Simulation summary

* tetragonal BaCu2BP (I4mm): OFR2 E_form -0.20 eV atom⁻¹